DFT results

TiAl3-type TaPd₃, r2SCAN structure by HSE06 + Boltzmann transport with a constant mean free path (remark: not checked against measurements) -> Δρ⊥/ρ0 (orbital, averaged over three axes, Bλ = 100 T·nm) 0.26 %, Δρ⊥/ρ0 (orbital, averaged over three axes, Bλ = 1000 T·nm) 15 %, longitudinal orbital magnetoresistance Δρ/ρ at Bℓ = 100 T nm, averaged over three axes 0.18 %, longitudinal orbital magnetoresistance Δρ/ρ at Bℓ = 1000 T nm, averaged over three axes 12 %
gas-phase reaction Si2H6 → SiH3SiH2 + H by CCSD(T)//PBE0-D3(BJ) (remark: not checked against measurements) -> reaction enthalpy ΔrH at T = 298 K 371.6 kJ mol⁻¹
amorphous In-Ga-Zn oxide (In:Ga:Zn = 1:1:4), Zn atom (bonded to 4 O; 3.49 Å from the defect) at an O vacancy (charge +2; the missing O was bonded to 2 Ga and 1 Zn; nearest metals Zn at 2.6 Å, Ga at 3.0 Å, Zn at 3.1 Å, Ga at 3.1 Å and In at 3.1 Å) by LAK on r²SCAN geometries (remark: such values missed their lab check; a learned potential made the glass; includes a lasting rearrangement of the glass) -> C_Q(⁶⁷Zn) 26.2 MHz
gaseous ZrCp(NMe2)2⁻, singlet, anion of: (cyclopentadienyl)bis(dimethylamido)zirconium by ωB97X-D3(BJ) (remark: a ground state's spin is unsure; more diffuse functions might bind the anion more; the ion is at best metastable) -> ZPE 6.650 eV
Ir(111) slab with a p(2×2) array of O adatoms in threefold fcc positions (¼ monolayer), Cl atom (in AlCl2; bonded to Al, and to Ir of the surface) of reacted AlMeCl2 (split into AlCl2 (on Ir and O) and CH3 (on O)), coverage 0.98 per nm² by r²SCAN ΔSCF on r²SCAN+rVV10 geometries (remark: its lab check passed, but had no case like this; other products may be lower) -> Cl 2p3/2 XPS peak position on a Fermi-referenced binding-energy scale calibrated with one measured line 198.42 eV
splitting of adsorbed CH₃CH into adsorbed CH₃C and one hydrogen adatom on the silicon-terminated (10-11) plane of hexagonal MoSi₂ by harmonic transition-state theory on rev-vdW-DF2 (remark: this method missed its lab check on barriers) -> decadic logarithm of the forward rate coefficient in s⁻¹ at 200 °C 5.7, decadic logarithm of the forward rate coefficient in s⁻¹ at 300 °C 7.0, decadic logarithm of the forward rate coefficient in s⁻¹ at 400 °C 7.9, log10 of the reverse rate coefficient in s⁻¹ per surface site at 300 °C, for unit coverages of the reacting species 7.8
gaseous XeF3, name: xenon trifluoride by ωB97X-D3(BJ) -> shortest center-to-ligand Xe-F distance 1.953 Å, max. central atom-ligand distance d(Xe-F) 2.316 Å, min ∠F-Xe-F 90 degrees, largest F–Xe–F bond angle 180 degrees
thermal ALD of Mo on Mo(110) using MoCl₄ and Zn(C₂H₅)₂, doses: 10 Pa for 2 s then 100 Pa for 10 s, with 5 s purges by a mean-field microkinetic model on r²SCAN+rVV10//rev-vdW-DF2 (worse than guessing on published processes) (remark: this model missed its lab check; no growth of Mo, with solid C favoured; that may be false, as this functional puts deposition too far uphill; not yet steady; the outcome rests on a by-product's vapour pressure, which is very unsure) -> net per-cycle Mo growth at 200 °C 0.00 atoms/nm²
As–Lu pair (neutral atoms, isolated), lowest electronic state found, positive if the Lu end is positive by scalar-relativistic r²SCAN -> dipole moment with the atoms 0.8 Å apart 3.84 D, dipole moment with the atoms 0.9 Å apart 3.61 D, dipole moment with the atoms 1 Å apart 0.94 D, dipole moment with the atoms 1.1 Å apart 1.28 D, dipole moment with the atoms 1.2 Å apart 1.43 D, dipole moment with the atoms 1.3 Å apart -0.14 D
adsorbed AlCp(CH₃CH(CH₂)CH₃)2 on the Al–Sc-terminated (111) surface of Al₃Sc by rev-vdW-DF2 (remark: this method missed its lab check) -> energy of formation from gaseous Al(CH₃CH(CH₂)CH₃)2Cp -1.58 eV, formation energy w.r.t. Al(s) + CH₄(g) + H₂(g) 9.31 eV
gaseous ZrF4(thf)⁺, doublet, in loosely held pieces, cation of: tetrafluoro(tetrahydrofuran)zirconium by ωB97X-D3(BJ) -> Hirshfeld charge on Zr 1.08 e, minimum Hirshfeld charge on a single F atom -0.27 e, max. Hirshfeld charge on one F atom -0.24 e, integrated spin density on the Zr atom (Hirshfeld partitioning) 0.00, Hirshfeld spin population per F atom 0.00
amorphous InGaZnO₄ generated with a cooling rate of 270 K/ps, In atom (bonded to 5 O at 2.03 to 2.29 Å), defect-free, quenched sample 3 by HSE06 on r²SCAN geometries (remark: such values missed their lab check, which had only other elements; a learned potential made the glass) -> quadrupole coupling constant C_Q of ¹¹⁵In -240 MHz
gaseous ZnEt(NHtBu), name: (tert-butylamido)(ethyl)zinc by ωB97M-V//ωB97X-D3(BJ) -> contribution of nitrogen 2p atomic orbitals to the molecular orbital that loses an electron on vertical ionization 82 %, contribution of carbon 2p atomic orbitals to the molecular orbital that loses an electron on vertical ionization 9 %, RMS radius of the vertically ionized orbital 1.5 Å
Rh₂Si (#62), native Rh interstitial by r²SCAN + dilute-defect thermodynamics (remark: not checked against measurements; a host atom left its site as it relaxed; may depend on the cell's size) -> effective energy of formation of the defect at low temperature, stoichiometric crystal 4.36 eV
F-43m InAs with [C_As] = 1.1×10²¹ cm⁻³ (6.25% of As sites), periodic array of neutral dopants, at the undoped r2SCAN+rVV10 lattice, no spin-orbit coupling by TASK on r²SCAN geometries (remark: the same calculation in HSE06 missed its lab check) -> blue shift of the absorption edge 0.365 eV, hole optical mass 0.507 m_0, bare plasma energy 1.74 eV
ferroelectric LN, C at an interstitial site by r²SCAN with HSE06 band edges (remark: a lower state may be missing; the host's gap is unsure) -> ε(+2/0) − Ev 3.95 eV, Ec − ε(+2/0) 1.08 eV
the gas-phase protolysis Al(CH3)3 + HCOOH → Al(HCOO)(CH3)2 + CH4 by PW6B95-D3(BJ)//ωB97X-D3(BJ) -> enthalpy change of the reaction at 298 K -217.3 kJ mol⁻¹
polar Pca2₁ ZrO₂ with cation-site Ta and anion-site N fractions of 3.12% and 1.56% respectively, stress-free, one quasi-random Zr31TaO63N cell, uniform polarization reversal with oxygen crossing the cation planes, through Pbcm by DFT-LDA (remark: the same calculation in r2SCAN+rVV10 missed its lab check; real films switch at far lower fields) -> intrinsic switching field from the maximum slope of the energy path, forward 15.4 MV/cm, Ec,int from the path's maximum slope, backward direction 15.1 MV/cm
atomic Ru adsorbed on Ru(0001) precovered with 9.8 O per nm², 1.02 nm² cell by rev-vdW-DF2 (remark: the layer rearranges into a higher form than its reference, and a lower one may exist) -> net adsorbate charge (Bader partitioning of the electron density) 0.67 e, work function shift upon adsorption -0.58 eV, highest unscaled harmonic adsorbate frequency ω_max 251 cm-1
elementary step Al(CH₃)₂* + IrF₆* → Al(CH₃)₂F* + IrF₅* on Al/Ir-terminated IrAl(110) by RPBE//rev-vdW-DF2 (remark: this method puts whole depositions too far uphill; the surface itself rearranges) -> reaction energy with each species adsorbed separately -3.20 eV
EtI adsorbed on hydroxylated anatase TiO2(001), with 4.7 terminal OH per nm², coverage 0.78 per nm², intact by rev-vdW-DF2//r²SCAN+rVV10 (remark: not checked against measurements; the real surface's reconstruction is left out) -> electronic adsorption energy ΔE_ads, exothermic negative -0.43 eV
4H-silicon carbide, native C interstitial complexed with As at the Si position, 4H polytype, charge 0, spin 1/2, on the hexagonal site of Si, about Cs symmetry, nucleus: C with 3 Si at 1.87 to 1.90 Å and 1 As at 1.90 Å, 3.0 Å from the atom with the most spin, mean of 2 alike by r²SCAN on HSE06 geometries -> Voronoi spin population of the atom 0.030 electrons
beta-silicon nitride (#176), Si vacancy defect complexed with a N vacancy defect, on the N site with 3 Si neighbours at a mean 1.73 Å, net spin 2 μB at charge +1 and 1 μB at charge 0 by DD-r²SCAN -> ε(+1/0) − Ev 1.61 eV, Ec − ε(+1/0) 5.34 eV
CHC* + O* → C2* + OH* on Cu(111) by rev-vdW-DF2 -> TS C···H distance (bond cleavage) 1.40 Å, length of the forming H-O bond in the transition state 1.24 Å, abs(ν_imag) at the TS, rigid slab 1404 cm-1, q_Bader(ads) at the TS -1.47 e, zero-point energy correction to the forward activation energy -0.13 eV
an O vacancy near the interface of Al2O3 on Al0.25Ga0.75N(0001), 0.8 Å into the amorphous Al2O3 from interface 1, the Ga face, (0001), of Al0.25Ga0.75N against Al2O3, total charge +2, reaction: H in the O vacancy + H on a nearby anion → the vacancy + H2 by HSE06 + transition-state theory with a kT/h prefactor (remark: one path at one site in one model; not checked against measurements) -> log10 of the ZPE-corrected forward rate constant in s⁻¹ at 125 °C -0.5, log10 of the ZPE-corrected forward rate constant in s⁻¹ at 400 °C 5.2
C substituting for Si at the Σ9 (221)[1-10] symmetric tilt grain boundary in fluorite CoSi2, substituting for Si 1.9 Å from the boundary plane, one solute atom per 1.27 nm² by r2SCAN meta-GGA (remark: not checked against measurements) -> energy of the segregated solute minus that of the solute on a substitutional site in bulk CoSi₂ -0.39 eV
CaCu₂Ge₂ (#139), r2SCAN structure by GGA-PBEsol -> Sharvin conductance per unit area through the (001) plane 0.713 ×10¹⁵ S/m², Sharvin conductance per unit area through the (100) plane 0.542 ×10¹⁵ S/m², Sharvin conductance per unit area through the (110) plane 0.545 ×10¹⁵ S/m², Sharvin conductance per unit area through the (101) plane 0.579 ×10¹⁵ S/m², Sharvin conductance per unit area through the (111) plane 0.561 ×10¹⁵ S/m²
amorphous form of AlOF, reaction AlCl* + 2 F* → Al vacancy + AlF2Cl(g) at a top Al atom (originally bonded to 4 F and 2 O), in a rebuilt form of the surface, 1.39 nm² cell by HSE06-D3(BJ)//r²SCAN+rVV10 (remark: not checked against measurements; one site of one small amorphous model) -> etch product desorption energy 5.32 eV
a-HfO₂ with OH coverage of 6.7 nm⁻², surface O atom (bonded to 3 Hf; 3.9 Å below the adsorbate-free surface's top heavy atom) beside intact adsorbed Sn(NMe2)4, coverage 0.84 per nm² by r²SCAN+rVV10 (remark: one small patch, and a learned potential made the glass; at best metastable, as a reacted form is lower; a bond of the surface opens) -> shortest O–Hf bond length 1.98 Å, maximum O–Hf bond length 2.19 Å
Y-substituted wurtzite Al₀.₆₇Sc₀.₃₃N (12.5% cation-site substitution), stress-free, one quasi-random Al26Sc16Y6N48 cell by GGA-PBEsol (remark: the same calculation in r2SCAN+rVV10 missed its lab check) -> optical dielectric constant normal to the c-axis 5.79, optical dielectric constant along the c-axis 6.09
substrate-free cubic CeO₂ film (Fm-3m fluorite phase, (111) orientation, 5 cation layers), with 5 H2O taken up on each face per 51 Å² cell by one-shot HSE06 on r²SCAN+rVV10 orbitals and geometries (remark: not checked against measurements; some molecules are loosely bound and turn easily; sensitive to the arrangement of H; one-shot gaps come out too wide in this compound; the k-mesh can miss a band edge) -> EA (bulk band edge, mean of both faces) 2.38 eV
AuAl2 (Fm-3m), fluorite-type structure, in tension along [100], other stresses relaxed by r2SCAN meta-GGA -> bond length d of the most stretched Al–Al pair at a tensile strain of 12.5% 3.378 Å, bond length d of the most stretched Al–Al pair at a tensile strain of 15% 3.453 Å